Al1 As3 Ga4 N2 (R3m, rhombohedral) (at a pressure of 5 GPa) was studied in r2SCAN, where its volume per atom equals 16.9 Å³ per atom.
Within GW (G0W0 from r2SCAN), MnHgF2 (C2/m) (+1% biaxial strain in the (001) plane) is found to have a theoretical electronic band gap of 1.47 eV.
Hg2MgTe3 (mercury magnesium telluride) (I4/mmm, tetragonal) was studied in r2SCAN, where its DOS near E_F (about ±0.2 eV) equals 0.350 states/eV per atom.
Cd1 Cu2 Si1 Te4 (Ama2, orthorhombic) (+2.25% shear, axes [100] and [010]) was studied in HSE06, where its theoretical direct band gap equals 1.237 eV, its reciprocal of the direction-averaged inverse hole effective mass equals 0.259 m_e, its E_strain equals 0.688 meV atom⁻¹ and its shear stress equals 0.345 GPa.